First-principles data

compound; space group; theory; shear modulus [GPa]; elastic modulus (E) [GPa]
ZrMnSi; Pnma; DFT (PBEsol); 90; 227